Simulation summary

| formula | space group | system | theory | result |
|---|---|---|---|---|
| HfSb | Pm-3m | cell parameters taken from HfPb | DFT-PBEsol | DOS within ~0.2 eV of E_F 1.112 states/eV per atom; mean magnitude of the group velocity on the Fermi surface 4.390 10⁵ m/s |
| Pd3Ni3GeSi2 | Pm | - | WC | DOS within ~0.2 eV of E_F 0.246 states/eV per atom |